{"formula": "amorphous SiO2 with 4.1 OH per nm²", "case": "band of the O-H stretch of hydrogen-bonded OH bonded to Si (the higher in wavenumber of 2 such; one mode per cell) at the reacting site before the step O-H* + SiMe3(NC4H8) → O-SiMe2(NC4H8)* + CH4, 1.5 nm² cell", "xc": "r²SCAN+rVV10", "remark": "such values missed their lab check in r2SCAN+rVV10; one small patch, and a learned potential made the glass; rough for a hydrogen-bonded group", "Morse estimate of the anharmonic vibrational wave number [cm-1]": 3393}